Relaxed structures from a DFT study of Sb on Ge's site at the 90° Shockley partial in Ge (Fd-3m)

They can include metastable forms and reference structures, such as a clean host or a free molecule. Learned potentials proposed many of the starting structures, and made any amorphous part.

The defect in the dipole's cell (Ge575Sb, charge +1), relaxed in r2SCAN:
576
Lattice="19.6666 -19.7399 -0.006 21.9507 19.7399 -0.0039 0 0 16.0607" pbc="T T T"
Ge 24.11 -13.561 0.04
Ge 19.494 -12.738 0.039
Ge 26.375 -12.688 0.027
Ge 12.448 -10.281 0.036
Ge 19.468 -10.276 -0.007
Ge 14.786 -9.444 -0.001
Ge 32.072 6.049 0.047
Ge 27.408 9.458 -0.003
Ge 29.745 10.292 0.033
Ge 15.838 12.7 0.032
Ge 22.71 12.745 0.039
Ge 18.104 13.568 0.042
Ge 25.022 13.566 0.049
Ge 21.938 -16.859 0.102
Ge 17.287 -16.022 0.095
Ge 17.184 -13.561 0.05
Ge 7.795 -6.944 0.057
Ge 10.125 -6.038 0.051
Ge 10.116 -3.515 0.073
Ge 33.17 -3.017 0.109
Ge 5.274 -2.87 0.117
Ge 36.931 2.876 0.11
Ge 9.041 3.028 0.116
Ge 32.087 3.527 0.067
Ge 4.54 3.726 0.102
Ge 34.403 6.955 0.051
Ge 18.002 16.021 0.1
Ge 24.918 16.026 0.096
Ge 20.271 16.863 0.105
Ge 39.624 -0.416 0.197
Ge 2.584 0.419 0.205
Ge 4.939 -0.41 0.271
Ge 37.27 0.417 0.265
Ge 32.723 -0.64 0.544
Ge 9.486 0.65 0.549
Ge 30.347 -0.655 1.486
Ge 11.861 0.669 1.491
Ge 16.445 -0.405 1.759
Ge 23.401 -0.4 1.821
Ge 18.807 0.419 1.822
Ge 25.762 0.427 1.758
Ge 29.784 -10.225 1.931
Ge 32.091 -7.089 1.928
Ge 18.335 -6.98 1.947
Ge 25.234 -6.985 1.935
Ge 20.665 -6.154 1.935
Ge 27.535 -6.18 1.912
Ge 20.777 -3.692 1.895
Ge 27.59 -3.741 1.871
Ge 13.726 -3.623 1.897
Ge 29.903 -3.036 1.858
Ge 16.127 -2.852 1.886
Ge 23.111 -2.851 1.883
Ge 19.1 2.871 1.886
Ge 26.075 2.875 1.887
Ge 12.308 3.05 1.862
Ge 28.477 3.64 1.893
Ge 21.433 3.712 1.896
Ge 14.62 3.757 1.875
Ge 14.68 6.196 1.917
Ge 21.542 6.173 1.94
Ge 16.98 6.999 1.94
Ge 23.872 6.999 1.95
Ge 10.124 7.101 1.934
Ge 12.439 10.237 1.937
Ge 20.668 -13.567 2.048
Ge 15.989 -12.745 2.047
Ge 22.958 -12.732 2.04
Ge 15.965 -10.272 2.007
Ge 22.925 -10.276 1.988
Ge 11.277 -9.419 2.04
Ge 18.293 -9.446 1.978
Ge 25.215 -9.429 1.978
Ge 11.297 -6.909 2.045
Ge 34.361 -6.245 2.039
Ge 13.655 -6.108 1.956
Ge 28.541 6.124 1.955
Ge 7.854 6.255 2.045
Ge 30.9 6.921 2.041
Ge 17.001 9.444 1.983
Ge 30.911 9.431 2.04
Ge 23.905 9.464 1.996
Ge 19.292 10.286 1.995
Ge 26.234 10.281 2.01
Ge 19.252 12.741 2.043
Ge 18.48 -16.852 2.109
Ge 20.771 -16.024 2.1
Ge 13.665 -13.588 2.067
Ge 6.584 -6.145 2.07
Ge 34.299 -3.814 2.104
Ge 6.505 -3.671 2.11
Ge 36.521 -2.886 2.112
Ge 8.823 -2.767 2.12
Ge 33.38 2.776 2.114
Ge 5.691 2.894 2.119
Ge 35.699 3.677 2.102
Ge 7.912 3.824 2.111
Ge 26.21 12.753 2.051
Ge 21.545 13.57 2.053
Ge 21.436 16.026 2.104
Ge 23.727 16.853 2.111
Ge 1.47 -0.423 2.204
Ge 40.739 0.424 2.198
Ge 36.159 -0.435 2.296
Ge 6.05 0.442 2.301
Ge 8.43 -0.325 2.486
Ge 33.779 0.335 2.481
Ge 12.928 -0.308 3.573
Ge 29.281 0.322 3.569
Ge 26.882 -0.411 3.74
Ge 15.325 0.43 3.743
Ge 19.928 -0.411 3.836
Ge 22.281 0.433 3.834
Ge 28.642 -9.441 3.94
Ge 21.813 -6.975 3.944
Ge 28.636 -7.023 3.923
Ge 30.951 -6.321 3.924
Ge 17.166 -6.142 3.937
Ge 24.124 -6.139 3.937
Ge 30.952 -3.92 3.89
Ge 17.278 -3.679 3.898
Ge 24.223 -3.68 3.894
Ge 19.642 -2.865 3.897
Ge 26.542 -2.857 3.87
Ge 12.555 -2.757 3.896
Ge 29.647 2.772 3.892
Ge 15.67 2.875 3.874
Ge 22.566 2.887 3.899
Ge 17.988 3.699 3.897
Ge 24.926 3.71 3.901
Ge 11.258 3.933 3.895
Ge 18.092 6.158 3.942
Ge 11.265 6.334 3.93
Ge 13.579 7.037 3.929
Ge 13.582 9.455 3.948
Ge 24.112 -13.562 4.049
Ge 19.49 -12.745 4.044
Ge 26.378 -12.69 4.042
Ge 12.437 -10.282 4.046
Ge 19.477 -10.283 3.967
Ge 26.356 -10.256 3.982
Ge 14.771 -9.442 3.998
Ge 21.782 -9.434 3.986
Ge 14.816 -6.956 3.968
Ge 25.028 6.176 3.952
Ge 20.402 6.996 3.952
Ge 27.381 6.974 3.968
Ge 20.433 9.457 3.997
Ge 27.41 9.458 4.013
Ge 15.871 10.266 3.995
Ge 22.744 10.284 4.009
Ge 29.748 10.292 4.048
Ge 15.838 12.699 4.047
Ge 21.943 -16.869 4.109
Ge 17.286 -16.027 4.108
Ge 17.179 -13.566 4.057
Ge 7.795 -6.944 4.072
Ge 10.126 -6.038 4.065
Ge 10.117 -3.516 4.088
Ge 33.171 -3.018 4.124
Ge 5.274 -2.872 4.132
Ge 36.93 2.874 4.123
Ge 9.041 3.028 4.13
Ge 32.086 3.527 4.081
Ge 4.542 3.724 4.116
Ge 32.071 6.049 4.061
Ge 34.402 6.954 4.063
Ge 22.71 12.746 4.054
Ge 18.104 13.568 4.057
Ge 25.021 13.566 4.064
Ge 18.002 16.02 4.114
Ge 24.918 16.027 4.111
Ge 20.271 16.863 4.12
Ge 39.624 -0.416 4.212
Ge 2.586 0.412 4.217
Ge 4.941 -0.413 4.285
Ge 37.269 0.415 4.28
Ge 32.723 -0.64 4.559
Ge 9.486 0.65 4.564
Ge 30.348 -0.655 5.501
Ge 11.862 0.669 5.506
Ge 16.446 -0.408 5.776
Ge 23.402 -0.397 5.835
Ge 18.807 0.418 5.838
Ge 25.763 0.428 5.773
Ge 29.781 -10.225 5.948
Ge 18.216 -9.392 5.869
Ge 32.09 -7.089 5.943
Ge 25.236 -6.982 5.949
Ge 27.537 -6.179 5.927
Ge 20.672 -6.148 5.943
Ge 20.777 -3.686 5.91
Ge 27.592 -3.74 5.886
Ge 13.726 -3.622 5.912
Ge 29.905 -3.036 5.873
Ge 16.128 -2.856 5.904
Ge 23.113 -2.849 5.898
Ge 19.1 2.87 5.901
Ge 26.075 2.877 5.902
Ge 12.308 3.05 5.877
Ge 28.478 3.64 5.908
Ge 21.433 3.712 5.911
Ge 14.62 3.757 5.89
Ge 14.68 6.195 5.932
Ge 10.125 7.101 5.949
Ge 20.685 -13.592 6.033
Ge 15.921 -10.28 6.016
Ge 22.954 -10.285 5.973
Ge 25.237 -9.428 5.986
Ge 18.328 -6.936 5.955
Ge 13.654 -6.107 5.971
Ge 28.542 6.125 5.971
Ge 21.542 6.173 5.955
Ge 16.98 6.999 5.955
Ge 23.872 6.999 5.965
Ge 17.001 9.444 5.997
Ge 23.905 9.464 6.011
Ge 12.437 10.237 5.954
Ge 19.291 10.286 6.01
Ge 26.234 10.281 6.025
Ge 18.478 -16.855 6.123
Ge 20.776 -16.045 6.108
Ge 13.659 -13.59 6.083
Ge 15.987 -12.753 6.055
Ge 22.97 -12.74 6.058
Ge 11.28 -9.419 6.058
Ge 11.297 -6.909 6.061
Ge 34.361 -6.246 6.054
Ge 6.584 -6.145 6.085
Ge 34.299 -3.815 6.119
Ge 6.505 -3.671 6.126
Ge 36.521 -2.888 6.127
Ge 8.823 -2.767 6.135
Ge 33.378 2.775 6.129
Ge 5.691 2.892 6.134
Ge 35.697 3.674 6.116
Ge 7.912 3.824 6.127
Ge 7.855 6.255 6.06
Ge 30.901 6.922 6.056
Ge 30.913 9.431 6.057
Ge 19.252 12.741 6.058
Ge 26.21 12.754 6.066
Ge 21.545 13.57 6.069
Ge 21.436 16.026 6.119
Ge 23.728 16.854 6.127
Ge 1.471 -0.422 6.22
Ge 40.738 0.421 6.213
Ge 36.158 -0.438 6.31
Ge 6.05 0.44 6.316
Ge 8.43 -0.325 6.501
Ge 33.779 0.334 6.496
Ge 12.928 -0.308 7.588
Ge 29.283 0.324 7.584
Ge 26.884 -0.408 7.756
Ge 15.325 0.429 7.759
Ge 28.635 -7.023 7.94
Ge 30.95 -6.321 7.939
Ge 30.952 -3.92 7.905
Ge 17.28 -3.685 7.919
Ge 24.229 -3.669 7.911
Ge 19.642 -2.866 7.915
Ge 26.547 -2.852 7.886
Ge 12.555 -2.757 7.912
Ge 19.928 -0.412 7.851
Ge 22.282 0.432 7.85
Ge 29.648 2.774 7.908
Ge 15.67 2.874 7.889
Ge 22.566 2.887 7.915
Ge 17.988 3.699 7.912
Ge 24.926 3.71 7.916
Ge 11.259 3.933 7.91
Ge 11.264 6.334 7.945
Ge 13.579 7.037 7.944
Sb 19.464 -10.276 8.022
Ge 26.349 -10.256 8.007
Ge 14.778 -9.436 8.03
Ge 21.941 -9.386 8.01
Ge 28.638 -9.441 7.958
Ge 14.812 -6.953 7.986
Ge 21.82 -6.933 7.967
Ge 17.164 -6.152 7.969
Ge 24.139 -6.125 7.955
Ge 18.092 6.158 7.957
Ge 25.028 6.176 7.967
Ge 20.402 6.997 7.967
Ge 27.381 6.974 7.983
Ge 13.582 9.455 7.963
Ge 20.433 9.457 8.012
Ge 27.41 9.458 8.028
Ge 15.871 10.266 8.01
Ge 22.744 10.284 8.024
Ge 21.941 -16.864 8.133
Ge 17.278 -16.046 8.125
Ge 17.143 -13.587 8.081
Ge 24.118 -13.567 8.07
Ge 19.498 -12.915 8.071
Ge 26.381 -12.689 8.058
Ge 12.443 -10.282 8.066
Ge 7.795 -6.944 8.087
Ge 10.126 -6.038 8.081
Ge 10.117 -3.516 8.103
Ge 33.171 -3.018 8.139
Ge 5.274 -2.871 8.147
Ge 36.92 2.865 8.14
Ge 9.041 3.028 8.146
Ge 32.087 3.527 8.098
Ge 4.543 3.72 8.132
Ge 32.071 6.049 8.077
Ge 34.403 6.954 8.082
Ge 29.749 10.292 8.063
Ge 15.837 12.699 8.062
Ge 22.71 12.746 8.07
Ge 18.104 13.568 8.072
Ge 25.021 13.567 8.08
Ge 18.001 16.02 8.13
Ge 24.918 16.027 8.126
Ge 20.271 16.862 8.135
Ge 39.623 -0.417 8.228
Ge 2.585 0.415 8.235
Ge 4.941 -0.411 8.301
Ge 37.266 0.409 8.296
Ge 32.724 -0.641 8.575
Ge 9.486 0.65 8.58
Ge 30.347 -0.655 9.517
Ge 11.861 0.669 9.521
Ge 16.446 -0.407 9.791
Ge 25.763 0.428 9.789
Ge 27.537 -6.179 9.944
Ge 20.777 -3.686 9.928
Ge 27.592 -3.74 9.903
Ge 13.726 -3.622 9.928
Ge 29.905 -3.036 9.888
Ge 16.128 -2.855 9.922
Ge 23.113 -2.85 9.916
Ge 23.401 -0.398 9.852
Ge 18.807 0.418 9.854
Ge 19.1 2.87 9.916
Ge 26.075 2.877 9.918
Ge 12.308 3.05 9.892
Ge 28.478 3.64 9.924
Ge 21.432 3.712 9.926
Ge 14.62 3.757 9.905
Ge 14.68 6.196 9.947
Ge 29.781 -10.224 9.964
Ge 25.237 -9.427 10.018
Ge 32.09 -7.089 9.959
Ge 25.237 -6.981 9.971
Ge 18.328 -6.938 9.992
Ge 13.654 -6.107 9.992
Ge 20.672 -6.149 9.982
Ge 28.542 6.125 9.986
Ge 21.542 6.173 9.97
Ge 16.98 6.999 9.97
Ge 23.872 6.999 9.98
Ge 10.125 7.102 9.965
Ge 17.001 9.444 10.013
Ge 23.905 9.464 10.026
Ge 12.437 10.237 9.969
Ge 19.291 10.286 10.025
Ge 26.235 10.281 10.04
Ge 18.477 -16.856 10.145
Ge 20.776 -16.047 10.141
Ge 13.659 -13.59 10.1
Ge 20.686 -13.593 10.12
Ge 15.987 -12.754 10.094
Ge 22.971 -12.741 10.07
Ge 15.922 -10.281 10.053
Ge 22.953 -10.284 10.058
Ge 11.281 -9.419 10.077
Ge 11.297 -6.909 10.077
Ge 34.361 -6.246 10.069
Ge 6.584 -6.145 10.1
Ge 34.298 -3.815 10.135
Ge 6.505 -3.671 10.14
Ge 36.521 -2.888 10.143
Ge 33.378 2.775 10.146
Ge 35.697 3.675 10.135
Ge 7.912 3.824 10.142
Ge 7.855 6.255 10.078
Ge 30.901 6.922 10.073
Ge 30.913 9.431 10.072
Ge 19.252 12.741 10.073
Ge 26.21 12.754 10.081
Ge 21.545 13.57 10.084
Ge 21.436 16.026 10.135
Ge 23.727 16.854 10.143
Ge 18.218 -9.391 10.165
Ge 8.823 -2.768 10.151
Ge 1.471 -0.422 10.238
Ge 40.738 0.421 10.229
Ge 5.691 2.892 10.152
Ge 36.158 -0.438 10.329
Ge 6.05 0.44 10.333
Ge 8.43 -0.325 10.517
Ge 33.779 0.334 10.512
Ge 12.927 -0.308 11.603
Ge 29.281 0.322 11.6
Ge 26.882 -0.411 11.771
Ge 15.325 0.43 11.774
Ge 30.952 -3.92 11.921
Ge 17.278 -3.679 11.94
Ge 24.223 -3.68 11.927
Ge 19.642 -2.865 11.933
Ge 26.542 -2.857 11.901
Ge 12.555 -2.757 11.928
Ge 19.928 -0.411 11.868
Ge 22.281 0.433 11.866
Ge 29.647 2.772 11.923
Ge 15.67 2.875 11.904
Ge 22.566 2.887 11.93
Ge 17.989 3.699 11.927
Ge 24.926 3.71 11.932
Ge 11.258 3.933 11.925
Ge 26.356 -10.256 12.031
Ge 21.781 -9.434 12.035
Ge 28.642 -9.441 11.977
Ge 14.816 -6.957 12.004
Ge 21.813 -6.975 11.991
Ge 28.636 -7.023 11.957
Ge 30.951 -6.321 11.955
Ge 17.166 -6.142 12
Ge 24.124 -6.139 11.972
Ge 18.092 6.158 11.972
Ge 25.028 6.176 11.982
Ge 11.265 6.334 11.961
Ge 13.579 7.037 11.959
Ge 20.402 6.996 11.982
Ge 27.381 6.974 11.998
Ge 13.582 9.455 11.979
Ge 20.433 9.456 12.027
Ge 27.41 9.458 12.043
Ge 15.871 10.266 12.025
Ge 22.744 10.284 12.039
Ge 17.286 -16.028 12.143
Ge 17.179 -13.567 12.105
Ge 24.112 -13.563 12.092
Ge 19.49 -12.746 12.094
Ge 26.378 -12.69 12.074
Ge 12.437 -10.282 12.087
Ge 19.478 -10.283 12.08
Ge 14.771 -9.442 12.061
Ge 7.795 -6.944 12.103
Ge 10.126 -6.038 12.097
Ge 10.117 -3.516 12.118
Ge 32.086 3.527 12.113
Ge 4.542 3.724 12.149
Ge 32.071 6.049 12.093
Ge 34.402 6.954 12.1
Ge 29.748 10.292 12.079
Ge 15.838 12.699 12.077
Ge 22.71 12.745 12.085
Ge 18.104 13.568 12.088
Ge 25.021 13.566 12.095
Ge 18.002 16.02 12.146
Ge 24.918 16.027 12.142
Ge 21.943 -16.869 12.157
Ge 33.17 -3.018 12.155
Ge 5.274 -2.872 12.162
Ge 39.624 -0.416 12.244
Ge 36.929 2.874 12.157
Ge 9.041 3.029 12.162
Ge 20.271 16.862 12.151
Ge 4.941 -0.413 12.317
Ge 2.586 0.412 12.253
Ge 37.269 0.415 12.311
Ge 32.723 -0.64 12.591
Ge 9.486 0.651 12.595
Ge 30.347 -0.655 13.532
Ge 11.861 0.67 13.536
Ge 16.445 -0.405 13.808
Ge 25.762 0.427 13.804
Ge 20.777 -3.692 13.944
Ge 27.59 -3.741 13.918
Ge 13.726 -3.623 13.944
Ge 29.903 -3.036 13.904
Ge 16.127 -2.852 13.94
Ge 23.111 -2.852 13.931
Ge 23.401 -0.4 13.867
Ge 18.807 0.419 13.869
Ge 19.1 2.87 13.931
Ge 26.075 2.875 13.933
Ge 12.308 3.05 13.907
Ge 28.478 3.64 13.939
Ge 21.432 3.712 13.942
Ge 14.62 3.757 13.92
Ge 22.926 -10.276 14.043
Ge 29.784 -10.225 13.982
Ge 25.215 -9.429 14.026
Ge 32.09 -7.089 13.974
Ge 18.335 -6.98 14
Ge 25.234 -6.985 13.984
Ge 20.664 -6.154 13.99
Ge 27.534 -6.18 13.959
Ge 13.656 -6.108 14.007
Ge 28.542 6.124 14.001
Ge 14.68 6.196 13.962
Ge 21.542 6.173 13.985
Ge 16.98 6.999 13.985
Ge 23.872 6.999 13.995
Ge 10.124 7.101 13.981
Ge 17.001 9.444 14.028
Ge 23.905 9.464 14.041
Ge 12.439 10.237 13.985
Ge 19.292 10.286 14.04
Ge 20.771 -16.024 14.148
Ge 13.665 -13.588 14.116
Ge 20.668 -13.566 14.104
Ge 15.989 -12.745 14.102
Ge 22.959 -12.732 14.088
Ge 15.965 -10.272 14.061
Ge 11.277 -9.419 14.094
Ge 18.293 -9.446 14.059
Ge 11.297 -6.909 14.092
Ge 34.361 -6.245 14.085
Ge 6.584 -6.145 14.116
Ge 34.299 -3.814 14.15
Ge 35.699 3.678 14.149
Ge 7.855 6.255 14.094
Ge 30.9 6.921 14.088
Ge 30.911 9.431 14.089
Ge 26.234 10.281 14.055
Ge 19.252 12.741 14.089
Ge 26.21 12.753 14.096
Ge 21.545 13.57 14.099
Ge 21.436 16.026 14.15
Ge 18.48 -16.853 14.159
Ge 6.505 -3.671 14.156
Ge 36.521 -2.886 14.158
Ge 8.823 -2.767 14.166
Ge 40.739 0.424 14.244
Ge 33.38 2.777 14.16
Ge 5.691 2.894 14.167
Ge 7.912 3.824 14.158
Ge 23.727 16.853 14.158
Ge 1.47 -0.424 14.254
Ge 36.159 -0.435 14.343
Ge 6.05 0.442 14.348
Ge 8.43 -0.325 14.532
Ge 33.779 0.335 14.527
Ge 12.927 -0.307 15.619
Ge 29.281 0.322 15.615
Ge 26.881 -0.412 15.786
Ge 15.324 0.433 15.789
Ge 30.952 -3.92 15.936
Ge 17.281 -3.689 15.949
Ge 24.222 -3.682 15.941
Ge 19.641 -2.866 15.946
Ge 26.541 -2.858 15.916
Ge 12.554 -2.756 15.943
Ge 19.927 -0.412 15.882
Ge 22.281 0.432 15.881
Ge 29.648 2.772 15.938
Ge 15.67 2.877 15.919
Ge 22.566 2.886 15.945
Ge 17.988 3.7 15.943
Ge 24.926 3.71 15.947
Ge 11.259 3.932 15.94
Ge 26.345 -10.255 16.037
Ge 21.777 -9.441 16.041
Ge 28.635 -9.442 15.989
Ge 14.821 -6.959 16.017
Ge 21.809 -6.981 15.998
Ge 28.635 -7.023 15.97
Ge 30.95 -6.321 15.97
Ge 17.173 -6.156 15.999
Ge 24.12 -6.141 15.985
Ge 18.092 6.158 15.987
Ge 25.027 6.175 15.998
Ge 11.265 6.334 15.976
Ge 13.579 7.037 15.974
Ge 20.402 6.997 15.998
Ge 27.38 6.974 16.013
Ge 13.584 9.455 15.994
Ge 20.433 9.457 16.042
Ge 15.873 10.266 16.04
Ge 22.744 10.284 16.054
